Calculated properties

tungsten nickel silicide (WNiSi) (Pnma, No. 62), (210) face, nonmagnetic calculation; r2SCAN; vacuum work function: 4.93 eV
Ca14CdZnO16 (P4/mmm); HSE06; cell volume per atom: 13.5 Å³ per atom
In$_{3}$Te$_{2}$Se (I4/mmm, No. 139); r2SCAN+rVV10; D$_{calc}$: 6.68 g/cm³; formation energy ΔE$_{cp}$ relative to the most competing phases: 76 meV per atom; atomization energy per atom: 3.04 eV per atom; DOS at E$_{F}$: 0.47 per eV per atom
Mn-Ni-Al compound MnNi$_{15}$Al$_{4}$ (P4/mmm, No. 123), (115) face, slab: large; learned potential, on a structure that it relaxed and DFT didn't; H$_{2}$O adsorption energy from a machine learning potential (structure relaxed with that potential, not DFT): -0.49 eV; NH$_{3}$ adsorption energy from a machine learning potential (structure relaxed with that potential, not DFT): -0.80 eV; E$_{ads}$(H$_{2}$O) − E$_{ads}$(NH$_{3}$) (MLIP energies, MLIP-relaxed geometry, no DFT relaxation): 0.31 eV
Mg-Pd-In compound MgPdIn$_{4}$ (I4/mcm, No. 140); r2SCAN; net spin moment: 0.00 Bohr magnetons per atom
Ca$_{2}$GaPN$_{4}$ (Pmn2$_{1}$, No. 31), neutral nitrogen vacancy, nitrogen chemical potential at its upper limit; r2SCAN; defect formation energy: 2.43 eV
potassium holmium selenide (KHoSe$_{2}$) (R$\bar{3}$m, No. 166); DD-r2SCANH (remark: 4f levels left out); lowest direct band-to-band transition energy minus band gap in DD-r2SCANH: 0.93 eV
PrHfSbO$_{6}$ (P312, No. 149); HSE06 (remark: 4f levels left out); calculated direct band gap: 5.33 eV; calculated E$_{gap}$ with SO coupling: 5.17 eV
calcium indium oxide (Ca$_{3}$InO) (Pm$\bar{3}$m, No. 221), (110) face; r2SCAN; γ$_{surf}$: 0.89 J m⁻²
cadmium zinc sulfide (CdZnS$_{2}$) (P$\bar{4}$m2, No. 115); r2SCAN+rVV10; cell volume per atom: 22.0 Å³ per atom
Ca$_{3}$AlTi$_{2}$Si$_{3}$O$_{14}$F (P$\bar{1}$, No. 2); r2SCAN; ΔE$_{f}$: -3.36 eV per atom
WC-type niobium nitride (10$\bar{1}$0); r2SCAN; γ$_{surf}$: 2.88 J m⁻²
thallium copper hafnium selenide (TlCuHfSe$_{3}$) (Cmcm, No. 63); r2SCAN; ΔE$_{f}$: -1.00 eV per atom
aluminum monotelluride (AlTe) (P6$_{3}$/mmc, No. 194); HSE06+D3; net spin moment: 0.00 Bohr magnetons per atom
MgCdGe2N4 (Pc); HSE06; calculated energy band gap: 3.00 eV
niobium nitride (Nb$_{5}$N$_{6}$) (P6$_{3}$/mcm, No. 193), (11$\bar{2}$3) face; r2SCAN; γ$_{surf}$: 2.14 J m⁻²